Computed values

Q: What does CCSD(T)//ωB97X-D3(BJ) give for the gas-phase dissociation AlCl2(NHtBu) → AlCl2 + NHtBu (remark: not checked against measurements)?
A: The dissociation energy at 0 K is 4.36 eV.

Q: What does r2SCAN-D4//ωB97X-D3(BJ) give for the gas-phase dissociation PdCl2(cod) → PdCl2 + cod (cod: 1,5-cyclooctadiene) (remark: not checked against measurements)?
A: The dissociation energy at 0 K is 2.91 eV.

Task: estimate the CCSD(T)//ωB97X-D3(BJ) result for the gas-phase dissociation Al(CH2SiMe3)Cl2 → AlCl2 + CH2SiMe3 (remark: not checked against measurements).
Answer: dissociation energy at 0 K 3.66 eV

Task: estimate the ωB97M-V//ωB97X-D3(BJ) result for the gas-phase dissociation Y(NMe2)3 → Y(NMe2)2 + NMe2 (remark: not checked against measurements).
Answer: dissociation energy at 0 K 3.57 eV

Task: estimate the PBE0-D3(BJ)//ωB97X-D3(BJ) result for the gas-phase dissociation La(OH)(OEt)2 → La(OEt)2 + OH (remark: not checked against measurements).
Answer: dissociation energy at 0 K 4.95 eV

Q: What does ωB97M-V//ωB97X-D3(BJ) give for the gas-phase dissociation VCl3(NHtBu) → VCl2(NHtBu) + Cl (remark: not checked against measurements)?
A: The dissociation energy at 0 K is 3.13 eV.

Q: What does PBE0-D3(BJ)//ωB97X-D3(BJ) give for the gas-phase dissociation W(CO)4(PMe3) → W(CO)4 + PMe3 (remark: not checked against measurements)?
A: The dissociation energy at 0 K is 2.29 eV.

Task: estimate the CCSD(T)//ωB97X-D3(BJ) result for the gas-phase dissociation CuCp(CO) → CuCp + CO (remark: not checked against measurements).
Answer: dissociation energy at 0 K 2.10 eV